Computed values

| Compound | Case | Method | Remark | Core-electron binding energy shift ΔCEBE of In 3d from the In mean in the defect-free film [eV] |
|---|---|---|---|---|
| amorphous InGaZnO4 | In atom (neighbours O at 2.01, 2.11, 2.16 and 2.30 Å; H at 1.75 Å; nearest metal Ga at 3.01 Å; 1.75 Å from the defect) at an O vacancy holding one H (charge -1; as H on metal; the missing O was bonded to 3 In and 1 Zn; nearest metals Zn at 1.6 Å, In at 2.0 Å, In at 2.3 Å, In at 2.5 Å and Ga at 3.6 Å) | r2SCAN ΔSCF | not checked against measurements; a learned potential made the glass; metals trap two of the electrons, and in HSE06 such forms are almost never as stable as charge +1; without the cell's charged background, about 0.2 eV higher per unit of positive charge | -0.30 |